Simulation summary

When BiVO4 in C2/c is calculated with r²SCAN (remark: elastically unstable), the elastic constant (C11) is 90.0 GPa, the elastic constant (C12) is 64.7 GPa, the elastic constant (C13) is 36.1 GPa, the elastic constant (C22) is 123 GPa, the elastic constant (C23) is 41.4 GPa and the elastic constant (C33) is 82.1 GPa.
When intermetallic AuIn2Ga2 in P4/mbm is calculated with r²SCAN, the states at Fermi level with spin-orbit coupling is 0.38 per eV per atom.
We ran r2SCAN+rVV10 on MgSn2Te4 (magnesium tin telluride) in C2/m and found that its field gradient Vzz (Mg) is 0.39 ×10²¹ V/m², its field gradient's asymmetry (Mg) is 0.81, its quadrupole coupling size (Mg) is 1.89 MHz, its highest NQR line (Mg) is 0.515 MHz, its field gradient Vzz (Sn) is -14.0 ×10²¹ V/m² and its field gradient's asymmetry (Sn) is 0.00.
We ran r²SCAN on BaRh4Se8 in C2/m and found that its formation energy is -0.81 eV/atom.
We ran r²SCAN on Ca5Ir in Pnma and found that its states at the Fermi level per eV per atom of its element (Ca 3d) is 0.44 and its states at the Fermi level per eV per atom of its element (Ir 5d) is 0.21.
We ran r²SCAN on Sc6MgCo2 in Immm and found that its states at the Fermi level per eV per atom of its element (Sc 3d) is 1.19 and its states at the Fermi level per eV per atom of its element (Co 3d) is 0.52.
We ran HSE06 on ZnTaO3 in P-1 and found that its theoretical band gap is 2.68 eV.
We ran r²SCAN on intermetallic AgAu7In2Sn2 in I4/mmm and found that its plasma frequency is 5.15 eV, its rms Fermi velocity is 8.22 ×10⁵ m/s, its resistivity times mean free path is 17.4 ×10⁻¹⁶ Ω m², its lowest plasma frequency is 3.43 eV, its highest plasma frequency is 5.82 eV and its resistivity times mean free path along best axis is 13.9 ×10⁻¹⁶ Ω m².
We ran r²SCAN on Sc4GeAsS2 in P2/m and found that its plasma frequency is 3.90 eV, its rms Fermi velocity is 6.87 ×10⁵ m/s, its resistivity times mean free path is 22.3 ×10⁻¹⁶ Ω m², its lowest plasma frequency is 3.88 eV, its highest plasma frequency is 3.93 eV and its resistivity times mean free path along best axis is 21.9 ×10⁻¹⁶ Ω m².
When cubic Hf3N4 is calculated with r²SCAN, the mean Bader charge (Hf) is 2.37 e and the mean Bader charge (N) is -1.78 e.
We ran r²SCAN on intermetallic Ba2SrZn3 in P4/mmm and found that its permittivity at 633 nm (ε1) is -5.9 and its permittivity at 633 nm (ε2) is 12.
We ran r²SCAN on intermetallic Pt9AgGa2 in P4/mmm and found that its reflectance (450 nm) is 62 %, its reflectance (550 nm) is 65 %, its reflectance (633 nm) is 62 % and its reflectance (650 nm) is 62 %.
We ran r²SCAN on YAlTiO5 in Pbam and found that its electron effective mass is 1.90 m_e.
When Cs5N2I4 in P2/m is calculated with HSE06, the theoretical least direct gap is 1.80 eV and the theoretical band gap with spin-orbit coupling is 1.66 eV.
We ran r²SCAN on La2RuPt3As4 in P-4m2 and found that its electrons per atom (filled shells, La 5d) is 2.2, its band centre from the Fermi level (filled shells, La 5d) is -3.04 eV, its electrons per atom (filled shells, La 4f) is 0.2, its band centre from the Fermi level (filled shells, La 4f) is -2.03 eV, its electrons per atom (filled shells, Ru 4d) is 7.3 and its band centre from the Fermi level (filled shells, Ru 4d) is -2.21 eV.
When L1₁-ordered PtCu is calculated with r²SCAN, the mean Bader basin volume (Pt) is 16.4 Å³ and the mean Bader basin volume (Cu) is 10.9 Å³.
We ran r2SCAN+rVV10 on La2AlSb4 (lanthanum aluminum antimonide) in P-4m2 and found that its elastic constant (C11) is 107 GPa, its elastic constant (C12) is 49.3 GPa, its elastic constant (C13) is 41.9 GPa, its elastic constant (C33) is 71.0 GPa, its elastic constant (C44) is 41.1 GPa and its elastic constant (C66) is 47.2 GPa.
We ran r²SCAN on Mn3NiPd4 in Fmmm and found that its elastic constant (C11) is 237 GPa, its elastic constant (C12) is 134 GPa, its elastic constant (C13) is 69.4 GPa, its elastic constant (C22) is 203 GPa, its elastic constant (C23) is 130 GPa and its elastic constant (C33) is 240 GPa.
When CaCu4P2 (calcium copper phosphide) in R-3m is calculated with r²SCAN, the shear modulus is 35.7 GPa, the Young's modulus is 96.0 GPa, the Poisson ratio is 0.34, the density is 5.74 g/cm³, the hydrostatic bulk modulus is 99.6 GPa and the universal anisotropy index is 4.8.
We ran r2SCAN+rVV10 on BaSr3Bi2O (barium strontium bismuth oxide) in I4mm and found that its nearest neighbours (Sr–O) is 2.53 Å, its nearest neighbours (Ba–Bi) is 3.42 Å and its nearest neighbours (Sr–Bi) is 3.47 Å.
When Zr4C2O in C2/m is calculated with r²SCAN, the nearest neighbours (Zr–C) is 2.27 Å and the nearest neighbours (Zr–O) is 2.33 Å.
We ran r2SCAN+rVV10 on CaCO3·H2O in P31 and found that its electron density of states mass is 0.87 m_e, its effective density of conduction states at 300 K is 2e+19 per cm³, its distance to the next conduction band is 0.32 eV, its hole mass is 42 m_e, its hole density of states mass is 19 m_e and its effective density of valence states at 300 K is 2.1e+21 per cm³.
We ran r²SCAN on FePa4O10 (iron protactinium oxide) in I4/m and found that its nearest neighbours (Pa–O) is 2.28 Å and its nearest neighbours (Fe–O) is 2.38 Å.
We ran r2SCAN+rVV10 on BiAuCl6 (bismuth gold chloride) in P-1 and found that its hole mass (at 20° from the normal to the ab plane) is 4.6 m_e, its hole mass (at 26° from [110]) is 8.4 m_e and its hole mass (at 10° from a) is 16 m_e.